aminated m-HfO₂(001) with 3.8 bridging NH₂/nm² and 3.8 bridging OH/nm², F atom (bonded to B) of intact adsorbed BF3, areal coverage of 0.95 per square nanometer by r²SCAN on r²SCAN+rVV10 geometries (remark: the surface is metastable, as it has a lower form) => Bader effective charge of fluorine in the ground state -0.85 e, QTAIM charge of F in the presence of the core hole, including the hole's charge 0.00 e, Bader electrons gained by the adsorbate upon core-hole creation (overestimates the charge transfer) 0.13